Ge2PtSiSr (Fmm2, no. 42) was studied in r2SCAN, where its DOS near EF (about ±0.4 eV) equals 0.312 states/eV per atom, its Γ-point frequency of the computational cell's topmost phonon branch equals 336.0 cm-1 and its excess enthalpy over a mechanical mixture of I4mm SrPtGe3 and I4mm SrPtSi3 equals 8.571 meV atom⁻¹.
Within HSE06, Br6CaLaNa (P3, no. 143) (remark: without LO-TO splitting) is found to have a maximum zone-center phonon frequency (no LO-TO splitting) of 146 cm-1.
Ir2Mn (Cmmm, no. 65) was studied in HSE06, where its theoretical band gap equals 0.00 eV.
Within PBEsol, W2NbSi6 (Fmmm) is found to have a lowest zone-center optical phonon frequency (negative if imaginary) of 129.8 cm-1, an e-ph coupling constant of 0.213 and a conduction-electron mean free path at room temperature of 12.57 nm.